DFT results

monoclinic HfO2, Li_i, direction-averaged, q = +1, n_def = 1e20 cm⁻³, carrier-phonon scattering not included by r2SCAN + T-matrix and Boltzmann transport (remark: this method missed its lab check on dopants that give free carriers; the defect's scattering is probably a little low; the host's anharmonic force constants fit less well than usual) => κL reduction at 300 K 8.5 %, extra thermal resistivity at T = 300 K 7.1 m K/kW